Computed values

| Compound | Case | Method | Remark | Result |
|---|---|---|---|---|
| B on the Si site at the Σ11 (113)[1-10] symmetric tilt grain boundary in fluorite CoSi2 | solute concentration at the boundary of 1 atom/0.94 nm² | r2SCAN | not checked against measurements | impurity segregation energy at the most favourable site with respect to a substitutional lattice site in bulk CoSi2 (negative = exothermic) -1.25 eV |
| P substituting for Co at the coincidence interface of Si-terminated CoSi2(111) with Ta-terminated WC-type TaN(0001) | substituting on the most compressed Co site, one solute atom per 0.86 nm², matched at 7:12 surface cells, rotated by 10.9°, TaN strained by -2.2% and -2.2% | r2SCAN | not checked against measurements; an idealized interface, with no sites tried inside the TaN | energy change on moving the solute from a substitutional site in bulk CoSi2 to the segregation site 0.58 eV |
| Al substituting for Co at the coincidence interface of Si-terminated CoSi2(111) with Ti(0001) | occupying the Co lattice site 1.6 Å from the boundary plane, 0.86 nm² of interface per impurity atom, 7:12 surface cell coincidence, in-plane misorientation 10.9°, Ti slab strained by -2.2% and -2.2% | r2SCAN | not checked against measurements; an idealized interface, with no sites tried inside the Ti; the partner has distorted; the host has moments that may be an artifact; the interface was relaxed in a higher electronic state | energy change on moving the solute from a substitutional site in bulk CoSi2 to the segregation site -0.40 eV |
| Co_Si substitutional defect at the coincidence interface formed by the Si-terminated (111) surfaces of CoSi2 and zinc-blende SiC | Si-site antisite 2.3 Å from the interface, one per 1.10 nm², 9:13 cell match, 13.9° rotation, SiC strain 1.5% and 1.5% | r2SCAN | not checked against measurements; an idealized interface, with no sites tried inside the SiC | energy change on moving the solute from a substitutional site in bulk CoSi2 to the segregation site -0.29 eV |
| Cl substituting for Co at the coincidence interface of Si-terminated CoSi2(111) with N-terminated wurtzite AlN(000-1) | solute replacing Co, d = 1.5 Å from the interface plane, solute density 1/1.10 nm⁻², coincidence cell 9:13, twist 13.9°, ε(AlN) = 0.7%, 0.7% | r2SCAN | not checked against measurements; an idealized interface, with no sites tried inside the AlN | energy change on moving the solute from a substitutional site in bulk CoSi2 to the segregation site -0.62 eV |
| copper substituted for silicon at the coincidence interface between silicon-terminated CoSi2(111) and beta-Si3N4(0001) | areal solute density 1/0.49 nm⁻², commensurate 4:1 surface cells, θ = 0°, ε(Si3N4) = -1.2%, -1.2% | r2SCAN | not checked against measurements; an idealized interface, with no sites tried inside the Si3N4 | impurity segregation energy at the most favourable site with respect to a substitutional lattice site in bulk CoSi2 (negative = exothermic) -0.46 eV |
| Cl substituting for Co at the coincidence interface of Si-terminated CoSi2(111) with bcc Ta(110) | 1.22 nm² of interface per solute atom, supercell with 5:8 surface cells, rotation angle 24.7°, in-plane strains in Ta of 0.5% and -1.5% | PBEsol | not checked against measurements; an idealized interface, with no sites tried inside the Ta; the solute relaxes over 1 Å off that site | impurity segregation energy at the most favourable site with respect to a substitutional lattice site in bulk CoSi2 (negative = exothermic) -0.95 eV |
| As substituting for Si at the coincidence interface of Si-terminated CoSi2(111) with two sheets of graphene | one solute per 1.10 nm² of interface, 3:7 surface-cell match, rotation angle 10.9°, graphene under 0.1% and 0.1% in-plane strain | rev-vdW-DF2 | not checked against measurements; an idealized interface, with no sites tried inside the graphene | impurity segregation energy at the most favourable site with respect to a substitutional lattice site in bulk CoSi2 (negative = exothermic) -1.30 eV |
| P substituting for Co at the coincidence interface of Si-terminated CoSi2(111) with Ru(0001) | 0.86 nm² of interface per solute atom, supercell with 7:13 surface cells, rotation angle 5.2°, in-plane strains in Ru of 2% and 2% | r2SCAN | not checked against measurements; an idealized interface, with no sites tried inside the Ru | impurity segregation energy at the most favourable site with respect to a substitutional lattice site in bulk CoSi2 (negative = exothermic) -0.40 eV |